[r²SCAN+rVV10] Mo0.75W0.25S2 on ZrS2: Eb = 15.8 meV/Å^2, interlayer distance d = 3.31 Å, interface dipole = -0.0756 eV
[r²SCAN+rVV10] Ir(001) on La2SiO5(−101) (X1 oxyorthosilicate structure): equilibrium interfacial distance d0 = 1.63 Å
[r²SCAN+rVV10] IrGe₄ (101̄0) (P3₁21) on a MgO (100) (Fm3̄m) substrate: shortest film–substrate distance = 2.44 Å, interface dipole = 1.39 eV
[r²SCAN+rVV10] 2D heterostructure phosphorene/WS₂: Eb = 18.8 meV/Å^2, interlayer distance d = 3.45 Å, interface dipole = 0.0358 eV
[r²SCAN+rVV10 with HSE06 band edges] V₈N (100) (P4₂/mnm)/Ba₂NF (101̄4) (R3̄m) interface (remark: this method failed a lab check: a barrier's change between two metals on one substrate): electron injection barrier = 0.173 eV, hole injection barrier = 1.67 eV
[r²SCAN+rVV10] TiRe (110) (Pm3̄m) on an AgInSe₂ (101) (I4̄2d) substrate, fit 2 (remark: this method failed a lab check: work of separation): work of interfacial separation = 2.68 J m-2
[r²SCAN+rVV10] Fm-3m Pd(111) on Cmc21 K2Se3(110), fit 2 (remark: this method failed a lab check: work of separation): work of interfacial separation = 1.70 J m-2
[r²SCAN+rVV10 with HSE06 band edges] 1L WS₂/Mg (0001) (remark: this method failed a lab check: a barrier's change between two contacts, against spectra): electron injection barrier = 0.468 eV, hole injection barrier = 1.60 eV
[HSE06 + SOC] Zn0.1875Cd0.8125Se/Hg0.1875Zn0.125Cd0.25Mg0.4375Se on InP(001): conduction-band edge of Hg₀.₁₈₇₅Zn₀.₁₂₅Cd₀.₂₅Mg₀.₄₃₇₅Se above that of Zn₀.₁₈₇₅Cd₀.₈₁₂₅Se = 0.234 eV, valence-band edge of Zn₀.₁₈₇₅Cd₀.₈₁₂₅Se above that of Hg₀.₁₈₇₅Zn₀.₁₂₅Cd₀.₂₅Mg₀.₄₃₇₅Se = 0.204 eV, theoretical band gap Eg of Zn₀.₁₈₇₅Cd₀.₈₁₂₅Se = 1.46 eV, theoretical band gap Eg of Hg₀.₁₈₇₅Zn₀.₁₂₅Cd₀.₂₅Mg₀.₄₃₇₅Se = 1.90 eV
[r²SCAN+rVV10] W (111) (Im3̄m) on a CaMg₂Sb₂ (0001) (P3̄m1) substrate: shortest film–substrate distance = 2.72 Å, interface dipole = 1.24 eV
[r²SCAN+rVV10] BaCu₂S₂ (100) (Pnma) on a TiO₂ (101) (I4₁/amd) substrate: work of interfacial separation = 0.982 J m-2, shortest film–substrate distance = 2.34 Å, interface dipole = -1.71 eV
[r²SCAN+rVV10] Fm-3m Pb(100) on P4/nmm CaHCl(001): shortest film–substrate distance = 3.60 Å, interface dipole = 0.227 eV
[r²SCAN+rVV10 with HSE06 band edges] R-3c Al2O3(0001) on F-43m InAs(111)A: valence-band edge of Al₂O₃ above that of InAs = -4.36 eV, conduction-band edge of Al₂O₃ above that of InAs = 3.54 eV
[r²SCAN+rVV10] Sb (0001) on BeO (101̄0) (wurtzite structure): equilibrium interfacial distance d0 = 3.22 Å
[r²SCAN+rVV10] BeO (101̄0) (P6₃mc) on a Si (100) (Fd3̄m) substrate: shortest film–substrate distance = 1.84 Å, interface dipole = -1.41 eV
[r²SCAN] bcc copper, (310) face: surface formation energy = 1.79 J m-2; vs expt.: Cu (Fm-3m): mean surface energy 1.73 J/m²